compound, space group, case, functional, average distance between the defect Si atom and 2 neighboring O atoms [angstrom], oxygen–oxygen bond distance in the defect centre [angstrom], total spin moment m_spin [μ_B]
α-Al2O3, No. 167, "Si_Al-O_i pair, charge state +1, C1 symmetry", DFT (r2SCAN), 1.680, 1.412, 0